{"formula": "PbGeO4", "sg": "Cmmm, #65", "xc": "PBEsol", "lowest optical phonon at the zone centre (negative if imaginary) [cm⁻¹]": 48.57}
{"formula": "Ba2SrCaS4", "sg": "P-1, #2", "xc": "PBEsol", "volume [Å³/atom]": 28.2}
{"formula": "Al2S3", "sg": "Cm", "experiment": "Al2S3 (α, P61): band gap 4.1 eV (300 K)", "xc": "PBEsol", "calculated smallest direct gap [eV]": 1.753}
{"formula": "Ta4IrZn3", "sg": "Pmmm", "xc": "PBEsol", "elastic Debye temperature [K]": 301.2}
{"formula": "Mn3Cr3Ge2", "sg": "R32", "xc": "PBEsol", "lowest optical phonon at the zone centre (negative if imaginary) [cm⁻¹]": 151.1}
{"formula": "CsK2TlCl4", "sg": "P2/m, #10", "xc": "PBEsol0", "calculated smallest direct gap [eV]": 5.677, "median energy of the optical transitions [eV]": 10.81}
{"formula": "ZnGa2S2TeSe", "sg": "P1, #1", "xc": "HSE06", "lattice constant a [Å]": 5.578, "lattice constant b [Å]": 5.601, "lattice constant c [Å]": 6.591, "density [g/cm³]": 4.620, "mean distance to the nearest neighbour [Å]": 2.370, "longest distance from Ga to its first shell of neighbours [Å]": 2.602}
{"formula": "Ti2Nb4Mo8AlAg", "sg": "C2/m, #12", "xc": "r2SCAN", "volume [Å³/atom]": 16.2}
{"formula": "RbTaP2O8", "sg": "C2/m, #12", "case": "+0.5% [001] uniaxial strain", "xc": "r2SCAN", "remark": "doubtful", "mean electron mass [m_e]": 1.33}
{"formula": "Ti2Mo2CN", "sg": "Imm2", "case": "-4.5% biaxial strain in the (100) plane", "xc": "SCAN", "density of states within about 0.2 eV of the Fermi level [states/eV per atom]": 0.672}
{"formula": "VMnFe", "sg": "P4/nmm", "xc": "PBEsol", "energy of formation [eV/atom]": -0.12}
{"formula": "Ni4HfSi3", "sg": "Cmm2, #35", "xc": "HSE06", "remark": "doubtful: it relaxed to a cell whose proportions differ from the given one's by over 8%", "calculated band gap [eV]": 0.00}